First-principles data

r²SCAN+rVV10 gives a bilayer of HfSSe (Se-Hf-S from the bottom) on HfSSe (S-Hf-Se from the bottom) with its upper layer shifted 7/12 of the cell's long diagonal from AbC CaB stacking (sites lettered from the bottom, anions in capitals, AbC AbC is at 1/3) (remark: not checked against measurements) an energy relative to AbC AbC stacking of 24.90 meV per unit cell and an interlayer spacing between the facing atomic planes of 3.303 Å. binary-encounter-Bethe (BEB) theory on G0W0 levels//ωB97X-D3(BJ) predicts that gaseous CuCl(NCMe) (name: (acetonitrile)chlorocopper) (remark: not checked against measurements) has an electron-impact ionization rate coefficient (Maxwellian electrons, kT = 2 eV) of 4.6e-16 m³/s, an electron-impact ionization rate coefficient (Maxwellian electrons, kT = 3 eV) of 3.1e-15 m³/s, an electron-impact ionization rate coefficient (Maxwellian electrons, kT = 5 eV) of 1.7e-14 m³/s and an electron-impact ionization rate coefficient (Maxwellian electrons, kT = 10 eV) of 8.6e-14 m³/s. r2SCAN meta-GGA gives a Ga atom (with a share of the trapped electrons; neighbours O at 1.90, 1.91 and 1.96 Å; nearest metal Zn at 2.43 Å; 1.75 Å from the defect) at an O vacancy with one H 3.9 Å away (charge -1; as H on metal; the missing O was bonded to 2 Ga and 1 Zn; the metals nearest to the vacant site are Zn at 1.2 Å, Ga at 1.8 Å, Ga at 2.2 Å, Zn at 3.1 Å and Zn at 3.6 Å) in amorphous phase of In-Ga-Zn-O with 1:3:2 cation stoichiometry (remark: not checked against measurements; a learned potential made the glass; metals trap two of the electrons, and in HSE06 such forms are almost never as stable as charge +1; includes a lasting rearrangement of the glass; without the cell's charged background, about 0.2 eV higher per unit of positive charge; with the core hole its sign may differ) an initial-state Ga 1s binding-energy shift (relative to its element's mean in the defect-free film) of -0.05 eV and an initial-state Ga 1s binding-energy shift (relative to the same atom without the defect) of -0.07 eV. PBEsol ΔSCF on r²SCAN+rVV10 geometries gives a C atom (in C12H31MoN4; bonded to 3 H and N; C-N 1.47 Å) of reacted Mo(NtBu)2(NMe2)2 (turned into C12H31MoN4 (with H from the slab, on O)) on amorphous Al2O3 with 7.2 OH per nm² (coverage 0.45 per nm²) (remark: not checked against measurements; one small patch, and a learned potential made the glass; the surface is metastable, as it has a lower form; other products may be lower) a core-level C 1s binding-energy shift (relative to C bonded to 3 H and N in gaseous Mo(NtBu)2(NMe2)2) of 0.69 eV. HSE06 ΔSCF on r²SCAN+rVV10 geometries predicts that a Ru atom (bonded to 3 O of the surface) of the adsorbed product of the step O-H* + O-Ru(EtCp)* → (O)2Ru* + EtCpH (earlier: Ru(EtCp)(dmpd) binds at O-H and loses dmpd as Hdmpd; dmpd = 2,4-dimethylpentadienyl) on amorphous SiO$_{2}$ surface with OH at an areal density of 4.1 nm⁻² (coverage 0.69 per nm²) (remark: not checked against measurements; one small patch, and a learned potential made the glass; the surface is metastable, as it has a lower form; the product may have lower forms; less sure, as electrons probably drifted into a level that the hole pulls down; about the mean of a spin-split line; functionals disagree widely; less sure for a transition metal in a compound) has a core-level Ru 3d5/2 binding-energy shift (relative to Ru bonded to 10 C in gaseous Ru(EtCp)(dmpd)) of 3.59 eV. rev-vdW-DF2 gives the band of the scissor of NH2 bonded to Hf and Si (3 modes per cell) at the reacting site before the step N-HfCl3* + N2H4 → N-HfCl2(NHNH2)* + HCl (earlier: HfCl4 binds at N-H and loses Cl as HCl) on β-Si$_{3}$N$_{4}$(0001) with surface densities of 6.0 nm⁻² for NH$_{2}$ and 6.0 nm⁻² for NH (1.5 nm² cell) (remark: not checked against measurements) an infrared intensity (per cell, field normal to the surface) of 27 km/mol. PBEsol on HSE06 geometries gives the Nb–C complex (Nb$_{Hf}$–C$_{O}$) in monoclinic hafnium dioxide (charge +2, spin 1/2, on the O site with 3 Hf at a mean 2.08 Å, about C1 symmetry) a net spin on all the C atoms of 0.57 electrons, a net spin on all the Hf atoms of 0.04 electrons, a net spin on all the Nb atoms of 0.10 electrons and a net spin on all the O atoms of 0.29 electrons. HSE06-D3(BJ)//r²SCAN+rVV10 with a ωB97M-V cluster correction gives the etch step (*Ge)GeBr3 + HF(g) + H2O(g) → *GeH + GeBr3F(g) + H2O(g) (HF breaking the last Ge-Ge back bond, with H2O as the proton's relay) on H-Ge(111) surface with each top Ge atom singly terminated (1.25 nm² cell) (remark: not checked against measurements) a co-adsorption energy of both molecules before reaction (negative if bound) of -0.72 eV, a reaction energy (from the separated reactants to the separated products) of 0.70 eV, a reaction energy (from the separated reactants to the adsorbed products, before desorption) of 0.07 eV and a desorption energy of both gaseous products of 0.64 eV. r²SCAN + transition-state theory gives hydrogen interstitial (H_i) in a-In-Ga-Zn-O with In:Ga:Zn = 1:4:1 (174-atom sample no. 5) (remark: a learned potential made the glass; not checked against measurements) a ratio of the proton's diffusivity to the deuteron's (at 100 °C) of 1.8 and a ratio of the proton's diffusivity to the deuteron's (at 200 °C) of 1.5. LAK + Landauer transport predicts that Mo at the Σ3 (111)[1-10] symmetric tilt grain boundary (coherent twin) in fcc Rh (substituting for Rh, 5.33 solute atoms per nm²) (remark: the same calculation in r2SCAN missed its lab check on pure metals' clean boundaries; may not be converged) has a specific resistance added to the clean boundary's of 0.252 fΩ m², a specific resistance of 0.319 fΩ m², a mean electron reflection probability of 41.6 % and a Landauer conductance per area of 1.303 ×10¹⁵ S/m². r²SCAN+rVV10 gives the etch step *TiF2 + *O + HF(g) + H2O(g) → *TiF2-F + *O-H + H2O(g) (HF splitting its H-F bond over TiF2 and O, with H2O as the proton's relay) on rutile-type TiO$_{2}$(110) fluorinated to 5.2 terminal F and 5.2 bridging F per square nanometer (at a site where one Ti atom starts bonded to O at 1.86, O at 1.90, O at 1.90, O at 2.02, F at 1.97, F at 1.97 Å, 1.15 nm² cell) (remark: not checked against measurements; an adsorbed atom ends beneath the surface; other bonds change too; sensitive to the slab's thickness; the surface is metastable, as it has a lower form) a reaction energy (from the separated reactants to the separated products, at the best site found) of -1.07 eV. r²SCAN+rVV10 predicts that hydroxylated rutile SnO2(110), with 4.7 terminal OH and 4.7 bridging OH per nm², after replacing 0.8 OH per nm² by Br (1.29 nm² cell) (remark: sensitive to the slab's thickness) has a number of broken back bonds in the cell of 0. rev-vdW-DF2 gives the reaction Ru(acac)2(CO)2* + O* → Ru(CH3C(O)CHC(CH2)O)(acac)(CO)2* + OH* on Ru(0001) precovered with 5.0 O per nm² (1.59 nm² cell, acac: acetylacetonate) a C-H distance in the transition state (breaking bond) of 1.43 Å, a H-O distance in the transition state (forming bond) of 1.18 Å, a magnitude of the transition state's imaginary frequency (rigid slab) of 1131 cm-1, a net Bader charge on the adsorbate in the transition state of -1.28 e and a zero-point correction to the forward barrier of -0.12 eV. r²SCAN+rVV10 with HSE06 band edges predicts that a W dopant on a Mg site in ordered Mg$_{0.5}$Zn$_{0.5}$Se (space group P-4m2) (an ordered alloy) has a zero phonon line (hole capture at charge +1) of 1.55 eV, a relaxation energy (hole capture at charge +1) of 0.46 eV, a mean phonon energy (hole capture at charge +1) of 23 meV, a lower bound on the Huang Rhys factor (hole capture at charge +1) of 19.7, a classical barrier to nonradiative capture (hole capture at charge +1) of 0.65 eV and an emission width at 300 K (hole capture at charge +1) of 0.37 eV. r²SCAN on HSE06 geometries gives Fe on Al's site in wurtzite AlN (space group P63mc) (charge 0, spin 5/2, about C3v symmetry, nucleus: Fe with 4 N at 1.95 to 1.97 Å, part of the defect and with the most spin) (remark: transition-metal guests' couplings missed their lab check; the orbital term is left out, and may be large) an isotropic ⁵⁷Fe hyperfine coupling a of -10.8 MHz and an axial ⁵⁷Fe hyperfine coupling b (A∥ = a + 2b) of 0.05 MHz. HSE06 ΔSCF on r²SCAN+rVV10 geometries predicts that a Cl atom (in Cl2Sb; bonded to Sb; one of 2 alike) of the adsorbed product of the step Si-H* + SbCl3 → Si-SbCl2* + HCl on Si(100)-(2×1) with the dangling bond of every dimer atom saturated by one H (coverage 0.85 per nm²) (remark: its lab check passed, but had no case like this; the product may have lower forms; less sure, as electrons probably drifted into a level that the hole pulls down) has a core-level Cl 2p3/2 binding energy (from the vacuum level of the adsorbate-free surface, calibrated to one measured line) of 203.64 eV. HSE06 hybrid DFT gives the O–O complex (O$_{N}$–O$_{N}$) in h-boron nitride (space group P6$_{3}$/mmc) (at the measured lattice, charge +1, spin 1/2, about Cs symmetry, nucleus: B with 1 N at 1.46 Å and 2 O at 1.56 Å, with the most spin) a quadrupole coupling eQVzz/h of ¹¹B of -2.69 MHz, a field-gradient asymmetry η of 0.66, a net spin on the atom (in its Voronoi cell) of 0.681 electrons, a net s spin on the atom (in its PAW sphere) of 0.107 electrons and a net p spin on the atom (in its PAW sphere) of 0.278 electrons. r²SCAN on r²SCAN+rVV10 geometries gives a surface Si atom (bonded to 2 Si and Ge, and to O of the adsorbate; 0.7 Å below the adsorbate-free surface's top heavy atom) beside intact adsorbed EtOH on bare Si$_{0.5}$Ge$_{0.5}$(100) in the p(2×2) buckled-dimer reconstruction (coverage 0.82 per nm²) (remark: one random arrangement of the alloy) a Bader charge of Si (ground state) of 0.26 e and a Bader charge of Si (with the core hole, counting its charge) of -0.43 e. rev-vdW-DF2 gives an ordered monolayer of the sulfonic acid C10H5F17O3S (R-SO3H → RSO3* + ½ H2, R = 1H,1H,2H,2H-perfluorodecyl) on bare RuAl(110) surface (3.19 molecules per nm², 2 per cell) (remark: not checked against measurements; r2SCAN+rVV10's magnetism here may be an artefact) a reaction energy per molecule (from the uncoated surface and the gas, negative if favourable) of -2.37 eV, a reaction energy per area (from the uncoated surface and the gas, negative if favourable) of -7.6 eV/nm² and a work function of the uncoated surface of 4.97 eV. harmonic transition-state theory on RPBE//rev-vdW-DF2 gives the dissociation of adsorbed CH$_{3}$CH$_{2}$OH into adsorbed CH$_{3}$CHOH and H on Cl-precovered Mo(110) (8.9 Cl atoms per nm²) (1.12 nm² cell) (remark: the layer rearranges into a higher form than its reference, and a lower one may exist; only an estimate, as no saddle converged) a log10 of the reaction probability per collision from the gas (300 °C, if the layer doesn't block it) of -28.4. r2SCAN meta-GGA gives a free-standing wire, 0.65 nm across and running along [111], of tantalum mononitride (space group Fm-3m) (24 atoms per repeat, as Ta12N12) a share of the bulk's bonds lost in the ideal cut (bonds of up to 2.64 Å) of 33 % and a share of undercoordinated atoms in the ideal cut of 75 %. HSE06 on r²SCAN geometries gives an O atom (bonded to 1 In and 3 Zn; 2.26 Å from the defect) at an O vacancy (charge +2; the missing O was bonded to 2 In and 2 Zn; nearest metals In at 2.4 Å, Zn at 2.5 Å, Zn at 2.7 Å, In at 2.8 Å and Zn at 2.9 Å) in amorphous indium zinc oxide with an atomic In:Zn ratio of 1:2 (remark: such values missed their lab check; a learned potential made the glass; includes a lasting rearrangement of the glass) a quadrupole coupling C_Q of ¹⁷O of -1.99 MHz. HISS gives an N vacancy near the interface of Al2SiO5 on GaN(0001) (4.1 Å into the GaN from interface 1, the Ga face, (0001), of GaN against Al2SiO5, total charge +1, reaction: the N vacancy + H2 → 2 H on its cations) (remark: one path at one site in one model; the H2 is bound to the site; more than one step, with one saddle converged; not checked against measurements) a reverse barrier of 2.04 eV. HSE06 hybrid DFT gives a vanadium dopant on a Zr site in baddeleyite (zirconium oxide) (charge +2, spin 1/2, about C1 symmetry, nucleus: Zr with 7 O at 2.01 to 2.32 Å, 2.15 Å from the atom with the most spin) (remark: hardly checked against measurements for such a metal; a lower, rearranged state exists; the isotropic part lacks core polarization) an axial ⁹¹Zr hyperfine coupling b (A∥ = a + 2b) of 0.51 MHz.